DFT results

Calculations on MgCd2Se2Te (Cmc2_1, orthorhombic) with PBEsol yield a calculated smallest direct gap of 0.627 eV.

In the lab, AgGaTe2 (I-42d) shows a band gap of 1.32 eV (chalcopyrite, direct). Calculations on chalcopyrite AgGaTe2 with DD-r2SCANH yield a calculated smallest direct gap of 1.262 eV.

With LDA, we obtain for Pb4MgTeSe4 (I4/m, tetragonal) (in the unit cell of Pb4CdTeSe4) a calculated smallest direct gap of 0.983 eV.

Calculations on BaAsH (R3m, rhombohedral) with HSE06 yield a calculated smallest direct gap of 1.897 eV.

Experiment gives unstrained YVO4 (I41/amd) a band gap of 3.7 eV (host lattice of activated phosphor). Calculations on zircon-type YVO4 (+3% [001]/[100] shear strain) with r2SCAN+D3(BJ) yield a calculated smallest direct gap of 3.341 eV.

Calculations on Sr2Ca2Bi2S (I4/mmm, tetragonal) with GW (G0W0@HSE06) yield a calculated smallest direct gap of 1.415 eV.

Calculations on InAl4P4Sb (R3m, rhombohedral) (+3% [11-20] uniaxial strain, lateral dimensions fixed) with r²SCAN yield a calculated smallest direct gap of 0.948 eV.

Calculations on C2F4S2 (P21/c) with GW (G0W0@PBEsol) yield a calculated smallest direct gap of 5.953 eV.

With RS-DDH, we obtain for RbKS (P4/nmm, tetragonal) a calculated smallest direct gap of 4.022 eV.

With HSE06, we obtain for MgLa2SiO6 (I4/m, tetragonal) (under biaxial strain of -2.4% in the (001) plane) a calculated smallest direct gap of 4.837 eV, an energy relative to the unstrained cell of 15.79 meV/atom and a mean in-plane stress, positive in tension of -9.834 GPa.

With GLLB-SC, we obtain for LiIn2SbTe2 (I-4m2, tetragonal) (under biaxial strain of -1.5% in the (110) plane) a calculated smallest direct gap of 0.913 eV.

With HSE06, we obtain for RbLiTe (P4/nmm, tetragonal) a calculated smallest direct gap of 3.116 eV.

Calculations on B4PAsSb2 (Pmm2, orthorhombic) (12 GPa) with HLE17 yield a calculated smallest direct gap of 0.737 eV.

With HSE06, we obtain for Sr3Lu4O9 (R32, rhombohedral) a calculated smallest direct gap of 4.751 eV.

When unstrained AgInSe2 (I-42d) is measured, the band gap is 1.18 eV. With r²SCAN, we obtain for chalcopyrite AgInSe2 (I-42d) (-4.5% uniaxial strain along [110], other dimensions held) a calculated smallest direct gap of 0.459 eV.

With HSE06, we obtain for BaZnH2O2At2 (Cm) a calculated smallest direct gap of 3.242 eV.

Experiment gives SnSe2 (CdI2 type, P-3m1) a smallest direct gap of 1.62 eV (single crystal, 300 K, forbidden direct transitions, optical absorption edge). With HSE06+D3(BJ), we obtain for SnSe2 (P-4m2) a calculated smallest direct gap of 1.386 eV.

With DD-r2SCANH, we obtain for RbLi2InBr5Cl (P1) (at 4 GPa) a calculated smallest direct gap of 5.899 eV.

With PBE0-1/3, we obtain for Mg5CdO6 (P-6m2) a calculated smallest direct gap of 4.702 eV and a median energy of the optical transitions of 13.28 eV.

With RS-DDH, we obtain for CsNaPtH2 (R3m, rhombohedral) a calculated smallest direct gap of 3.812 eV.

Calculations on MgSnSb2 (I-42d, tetragonal) with PBEsol yield a calculated smallest direct gap of 0.328 eV.

With PBE0, we obtain for AlB2N3 (P3m1, trigonal) (ε_biax = +2% in the (11-20) plane, all other strains zero) a calculated smallest direct gap of 6.275 eV.

Calculations on Sn2PtSSe5 (P3m1, trigonal) (4 GPa) with HSE06 yield a calculated smallest direct gap of 1.593 eV.

Calculations on ZrRuFeSn (F-43m, cubic) (+1.6% uniaxial deformation along [110]) with HSE06 yield a calculated smallest direct gap of 1.183 eV.

With LDA, we obtain for Mg2CdZnSe4 (Cm) (-1.6% biaxial strain in the (001) plane) a calculated smallest direct gap of 1.339 eV.

With HSE06, we obtain for Na2MoO2S2 (C2/c) a calculated smallest direct gap of 3.010 eV.

With HSE06, we obtain for CdTa2O6 (Imm2) a calculated smallest direct gap of 4.233 eV and a hole mass (harmonic mean over directions) of 1.803 m_e.

Calculations on RbSnInBr4Cl2 (C2, monoclinic) (under biaxial strain of -1.6% in the (001) plane) with LDA yield a calculated smallest direct gap of 2.290 eV.

With vdW-DF3-opt1, we obtain for Ga3AlBP5 (R3m, rhombohedral) a calculated smallest direct gap of 0.774 eV.

Calculations on SiSn (Cm) with HSE06 (remark: doubtful) yield a calculated smallest direct gap of 0.531 eV.

Measurements on RuS2 (Pa-3) at ambient pressure find a smallest direct gap of 1.85 eV. Calculations on pyrite-type RuS2 (Pa-3) (at 9 GPa) with PBE0 yield a calculated smallest direct gap of 2.933 eV.

With HSE06, we obtain for KRb3Pd2H4 (Amm2, orthorhombic) (-0.8% uniaxial deformation along [010]) a calculated smallest direct gap of 1.905 eV, an energy relative to the unstrained cell of 0.145 meV/atom and a uniaxial stress, positive in tension of -0.245 GPa.